First-principles data

## Ta4WCr [P4/mmm]
r²SCAN-L results
average DOS within approximately ±0.2 eV of the Fermi level: 1.070 states/eV per atom

## TlVF2, (11-20) film, ~10 Å thick, indexed on the ordered crystal's axes
HSE06 hybrid DFT results
average DOS within approximately ±0.2 eV of the Fermi level: 0.117 states/eV per atom
electron spin polarization in an energy window around EF: 12.08 %
maximum atom-resolved spin moment: 2.425 Bohr magnetons

## RaLi2SiS4 [I-42m], (100) surface, thickness t = 6.6 Å
N12 results
remark: doubtful: it includes the strain energy of another functional's geometry
surface energy: 0.4 J/m^2

## L12 FeNi3, Re-for-Ni substitution, 1 out of 24
DFT-LDA results
average DOS within approximately ±0.4 eV of the Fermi level: 1.093 states/eV per atom
electron spin polarization in an energy window around EF: -49.32 %
maximum atom-resolved spin moment: 2.749 Bohr magnetons

## Cu7Al [Fm-3m], neutral Cu-on-Al antisite, 32-atom cell
DFT (PBEsol) results
average DOS within approximately ±0.4 eV of the Fermi level: 0.297 states/eV per atom

## Zn10S2TeSe7 [C2], pair arrangement: intermediate
DFT (PBEsol) results
remark: doubtful: the cell, or its vacuum, may be too small for this result
pair interaction energy (negative = attractive): -0.019 eV

## BiAlCd2O6 [R3], In-for-Cd substitution (site 2 of 2), 1 out of 8
PET-OMat-S (machine-learned potential) results
substitutional energy: -1.2 eV

## Pd6Al5 [Immm], (001) surface, 19.3 Å film
HISS results
remark: doubtful: it includes the strain energy of another functional's geometry
surface energy: 1.4 J/m^2